r²SCAN gives YVOSe2 (space group C2/m, no. 12) (at 600 K) a single-grain lattice thermal conductivity κ_l (a axis, 100 nm grain) of 1.4 W m⁻¹ K⁻¹, a κ_L ∥ b (within one 100 nm grain) of 1.9 W m⁻¹ K⁻¹ and a lattice thermal conductivity κ_L of an individual 100 nm crystallite along the c axis of 1.1 W m⁻¹ K⁻¹. r2SCAN+U gives Y2MnSbO7 (space group Imma, no. 74) (remark: has imaginary modes; may be too low, without LO-TO splitting) a maximum phonon frequency of 782 1/cm.